DFT results

When Al(CH₃CH(CH₂)CH₃)(Me-amd)* → Al(CH₃CH(CH₂)CH₃)* + Me-amd* on the Al/Sc-terminated Al₃Sc(111) surface (Me-amd: N,N'-dimethylacetamidinate) is calculated with harmonic transition-state theory on RPBE//rev-vdW-DF2 (remark: DFT didn't follow the whole path), the log10 of the forward rate constant in s⁻¹ at 200 °C is 5.1, the log10 of the forward rate constant in s⁻¹ at 300 °C is 6.2, the log10 of the forward rate constant in s⁻¹ at 400 °C is 7.0 and the log10 of the reverse rate coefficient in s⁻¹ per surface site at 300 °C, for unit coverages of the reacting species is 10.9.
When a single Ge-for-Mo substitution 1.2 Å deep in the Si-terminated (101̄1) slab of hexagonal MoSi₂ (Ge shifts off the site during geometry optimization) is calculated with BEEF-vdW on rescaled rev-vdW-DF2 geometries (remark: the same calculation in rev-vdW-DF2 missed its lab check on pure metals), the E_f(Ge_Mo) with respect to solid Ge and Mo is 2.20 eV and the segregation energy E_seg with respect to the same type of site at a depth of 4.6 Å (negative if this site is favoured) is -2.55 eV.
When the reaction Ga(NMe2)3* → Ga vacancy + Ga(NMe2)3(g) at a top Ga atom (originally bonded to 5 F) on (011̄2) GaF₃ at the fivefold site (2.01 nm² surface cell) is calculated with r²SCAN+rVV10 (remark: not checked against measurements; a state may be metastable), the E_des(etch product) is 5.11 eV.
We ran PBEsol at r²SCAN's lattice on Sc incorporated on the Si sublattice adjacent to a C interstitial in 4H-SiC (4H polytype, charge state -2, point group Cs) and found that its length of the defect's C-C bond is 1.383 Å.